First-principles data

Y2Ba2S5 (Pnma) by DFT-r2SCAN -> ΔHf -2.36 eV/atom
ε1-Cu3Ge (Pmmn), no spin by r2SCAN+rVV10 -> ΔHf 0.00 eV/atom
TiGa2ZnO6 (Cm) by DFT-r2SCAN -> ΔHf -2.37 eV/atom
NiBi3O6 (P6_3/mcm) by r2SCAN+U+rVV10 -> ΔHf -1.07 eV/atom
MnSrF6 (R-3) by r2SCAN+U -> ΔHf -3.23 eV/atom
NbAlO3 (P-6m2) by DFT-r2SCAN -> ΔHf -2.95 eV/atom
Sn4SiO10 (P21) by r2SCAN+rVV10 -> ΔHf -2.13 eV/atom
Mn2Pt (Cmcm) by DFT-r2SCAN -> ΔHf -0.58 eV/atom